crystal  system  functional  remark  EB(C 1s) (adsorbate-free surface E_vac = 0, calibrated to one experimental line) [eV]
surface of dried amorphous SiO2, with exposed Si atoms under strain and 1.4 free OH per square nanometre  C atom (bonded to H, 2 C and Co; one of 5 alike) of intact adsorbed CoCp(CO)2, coverage 0.69 per nm²  HSE06 ΔSCF on r2SCAN+rVV10 geometries  its lab check passed, but had no case like this; one small patch, and a learned potential made the glass; the surface is metastable, as it has a lower form; at best metastable, as a reacted form is lower  291.73
hydroxylated monoclinic HfO2(001) surface (7.6 bridging OH/nm²)  C atom (in C7H12HfNO; bonded to H, 2 C and Hf; one of 5 alike) of the adsorbed product of the step O-Hf(C5H5)(NMe2)2* + H2O → O-Hf(C5H5)(NMe2)(OH)* + HNMe2 (earlier: HfCp(NMe2)3 binds at O-H and loses NMe2 as HNMe2), coverage 0.95 per nm²  HSE06 ΔSCF on r2SCAN+rVV10 geometries  its lab check passed, but had no case like this; the product may have lower forms  290.07